{"formula": "L21 NbCo2Al", "case": "Mg_Co, 25% Mg", "xc": "DFT-LDA", "N(E) within ~0.4 eV of EF [states/eV per atom]": 0.703, "spin polarisation in the vicinity of the Fermi level [%]": -13.83, "net spin magnetisation per cell [Bohr magnetons]": 1.295, "highest spin magnetic moment among all atomic sites [Bohr magnetons]": 0.782}
{"formula": "Hf4Nb2TiC7", "sg": "Imm2", "case": "N_C (site 3 of 7), 1 in 14", "xc": "GGA-PBEsol", "substitution energy E_sub [eV]": -2.12}
{"formula": "SrMg2Sn2", "sg": "P4/nmm", "xc": "r²SCAN", "N(E) within ~0.2 eV of EF [states/eV per atom]": 0.163}
{"formula": "Zr3Au2In", "sg": "P4/mmm", "case": "(110) surface, 8.7 Å film", "xc": "HSE", "remark": "doubtful: it includes the strain energy of another functional's geometry", "surface energy σ [J/m2]": 1.45}
{"formula": "ZrS2", "case": "substitutional vanadium on the Zr site in a sheet, 11.1% V", "xc": "HSE", "net spin magnetisation per cell [Bohr magnetons]": 1, "highest spin magnetic moment among all atomic sites [Bohr magnetons]": 1.004}
{"formula": "(001)-oriented TiV3 surface", "sg": "P4/nmm", "case": "12.5 Å film", "xc": "r²SCAN", "N(E) within ~0.2 eV of EF [states/eV per atom]": 1.546}
{"formula": "Sn2Ge3SSe4", "sg": "Cm", "case": "Tl_Sn (next to 6 Se), 1 in 6", "xc": "GGA-PBEsol", "lattice parameter a [Å]": 6.864, "length of lattice vector b [Å]": 4.016, "unit-cell parameter c [Å]": 16.82, "⟨dNN⟩ (dopant site, 6-fold coordination) [Å]": 3.051, "relative change in volume per atom [%]": -0.450}
{"formula": "VNi2Zn3", "sg": "P4/mmm", "xc": "r²SCAN", "volume per atom [A^3/atom]": 12.2}
{"formula": "Zr8C4O3", "sg": "C2/m", "case": "V_O^{0} (site 1 of 2), 30-atom cell, from the pure elements", "xc": "GGA-PBEsol", "formation energy E_f [eV]": 5.08}
{"formula": "Mg2Zr4CN", "sg": "P-3m1", "xc": "GGA-PBEsol", "N(E) within ~0.4 eV of EF [states/eV per atom]": 0.690}
{"formula": "(001)-oriented Zr5S2 surface", "sg": "C2/c", "case": "9.6 Å film", "xc": "MACE-MPA-0 (machine-learned potential)", "surface energy σ [J/m2]": 1.40}
{"formula": "Ti7TaC4", "sg": "R3m", "case": "V_Ti^{0} (site 3 of 3), 24-atom cell", "xc": "r²SCAN", "average outward displacement of the defect's nearest neighbors [Å]": 0.053, "maximum host-atom displacement [Å]": 0.082}
{"formula": "Fe3Co5Pd2", "sg": "P3m1", "case": "Al_Fe (site 3 of 3), 16.7% Al", "xc": "SOGGA", "N(E) within ~0.4 eV of EF [states/eV per atom]": 1.180, "spin polarisation in the vicinity of the Fermi level [%]": -56.25, "net spin magnetisation per cell [Bohr magnetons]": 30.46, "highest spin magnetic moment among all atomic sites [Bohr magnetons]": 2.724}
{"formula": "Hf2NiZnN", "sg": "P4/nmm", "xc": "r²SCAN", "N(E) within ~0.2 eV of EF [states/eV per atom]": 0.401}
{"formula": "Y2Ni4CuAs3", "sg": "P-4m2", "case": "neutral Ni-on-As antisite (5-fold site), 30-atom cell, from the pure elements", "xc": "DFT-LDA", "remark": "doubtful: it includes the strain energy of another functional's geometry", "formation energy E_f [eV]": 2.73}
{"formula": "RbNbAsO5Cl", "sg": "P4/nmm", "xc": "r²SCAN+D3(BJ)-ATM", "computed direct band gap [eV]": 3.714}
{"formula": "In5AlAs2Sb4", "sg": "P1", "case": "neutral As-on-Sb antisite (site 4 of 4), 36-atom cell, from the pure elements", "xc": "r²SCAN", "formation energy E_f [eV]": -0.31}
{"formula": "CaAu4Al8Si", "sg": "P4mm", "case": "Pt_Au (site 4 of 4), 1 in 8", "xc": "GGA-PBEsol", "N(E) within ~0.4 eV of EF [states/eV per atom]": 0.297}
{"formula": "(110)-oriented V3W2Al surface", "sg": "P4/mmm", "case": "8.8 Å film", "xc": "HSE", "N(E) within ~0.2 eV of EF [states/eV per atom]": 0.632}
{"formula": "PtSe2", "sg": "R-3m", "case": "ultrathin sheet, 3 layers", "xc": "HSE06+D3", "computed direct band gap [eV]": 1.671}
{"formula": "Ti5C4N", "sg": "Immm", "xc": "r²SCAN", "lattice parameter a [Å]": 3.052, "length of lattice vector b [Å]": 4.307, "unit-cell parameter c [Å]": 15.26, "D_calc [g/cm^3]": 4.990, "avg. NN distance rNN [Å]": 2.144, "mean nearest-neighbour (NN) distance of titanium for a coordination number of 6 [Å]": 2.157}
{"formula": "Li2H6PtO6", "sg": "P-3", "case": "Cd_Li, 1 in 6", "xc": "TM", "net spin magnetisation per cell [Bohr magnetons]": 1, "highest spin magnetic moment among all atomic sites [Bohr magnetons]": 0.193}
{"formula": "Zr3Se2Te4", "sg": "P-3m1", "case": "Ta_Zr (next to 6 Te), 1 in 12", "xc": "HSE06+D3(BJ)", "N(E) within ~0.4 eV of EF [states/eV per atom]": 0.242}
{"formula": "(11-20)-oriented Pt3CuAl6 surface", "sg": "P3m1", "case": "6.3 Å film", "xc": "HSE03", "computed band-gap energy [eV]": 0.00}